Computed values

| Crystal | Space group | Functional | Shear modulus [GPa] | E [GPa] |
|---|---|---|---|---|
| Pt4Cu3Al | No. 139 | r²SCAN | 69 | 187 |